Q: What does r²SCAN give for rutile MgF$_{2}$?
A: The electronic permittivity is 1.95, the ionic permittivity is 3.16, the refractive index is 1.40, the birefringence is 0.012, the reflectance below the gap is 0.027 and the electronic polarisability is 1.87 Å³ per formula unit.
In experiments on MgF2 (P42/mnm), the electronic permittivity is 1.9 (rutile), the refractive index is 1.34 (typical value) and the size of the birefringence is 0.012 (single crystal, at 589.3 nm).

Task: estimate the HSE06 result for GdVO$_{3}$ (P$\bar{1}$, no. 2).
Answer: electronic permittivity 4.45, refractive index 2.11, birefringence 0.111, reflectance below the gap 0.127 and electronic polarisability 8.02 Å³ per formula unit

Q: What does HSE06 give for Ca$_{2}$LaSbO$_{6}$ (Pc, no. 7)?
A: The electronic permittivity is 3.62, the refractive index is 1.90, the birefringence is 0.025, the reflectance below the gap is 0.097 and the electronic polarisability is 15.2 Å³ per formula unit.

Q: What does HSE06 give for KAg$_{2}$PS$_{4}$ (I$\bar{4}$2m, no. 121)?
A: The electronic permittivity is 4.97, the refractive index is 2.23, the birefringence is 0.134, the reflectance below the gap is 0.145 and the electronic polarisability is 24.7 Å³ per formula unit.

Task: estimate the r²SCAN result for BaSrCr$_{2}$O$_{8}$ (R$\bar{3}$, no. 148).
Answer: electronic permittivity 3.29, ionic permittivity 6.61, refractive index 1.81, birefringence 0.069, reflectance below the gap 0.084 and electronic polarisability 19.0 Å³ per formula unit

Task: estimate the r²SCAN result for Ca$_{5}$VN$_{5}$ (Pbcm, no. 57).
Answer: electronic permittivity 5.67, ionic permittivity 12.0, refractive index 2.38, birefringence 0.022, reflectance below the gap 0.167 and electronic polarisability 24.4 Å³ per formula unit

Task: estimate the r²SCAN result for BaSi(PO$_{4}$)$_{2}$ (C2/m, no. 12).
Answer: electronic permittivity 2.72, ionic permittivity 5.26, refractive index 1.65, birefringence 0.028, reflectance below the gap 0.060 and electronic polarisability 13.1 Å³ per formula unit

Task: estimate the r2SCAN and r2SCAN+rVV10 result for Rb$_{2}$WSe$_{4}$ (Pnma, no. 62).
Answer: electronic permittivity 4.67, ionic permittivity 2.76, refractive index 2.16, birefringence 0.103, reflectance below the gap 0.135 and electronic polarisability 30.3 Å³ per formula unit